Simulation summary

According to DFT (PBEsol), Pd migration along the Σ5 (210)[001] symmetric tilt grain boundary in fcc Cu (remark: the same calculation in r2SCAN missed its lab check) has a migration energy of the Pd–vacancy pair on Cu sites along [001] of 0.80 eV, a migration energy of the Pd–vacancy pair on Cu sites along [1-20] of 0.89 eV, a Pd interstitial(cy) migration barrier along [001] of 1.23 eV and a Pd interstitial(cy) migration barrier along [1-20] of 1.59 eV.